DFT results

When In6N2O3 (C2/m) is calculated with HSE, the formation energy per atom is -0.27 eV atom⁻¹.